When Si<sub>5</sub>Ti<sub>3</sub> in No. 189 is calculated with DFT-HSE06, the formation enthalpy is -0.43 eV/atom.